Calculations on Cr2MoCo5 (Cmmm) with LDA (remark: doubtful: it includes the strain energy of another functional's geometry) yield an energy of mixing from Cr3Co5 and Mo3Co5 in the Cmmm structure of -95.28 meV/atom.